Simulation summary

1. volume diffusion of Cl in fcc Cu: DFT (r2SCAN) (remark: this method missed its lab check) energy barrier for migration of the pair formed by Cl on a Cu site and a Cu vacancy 1.16 eV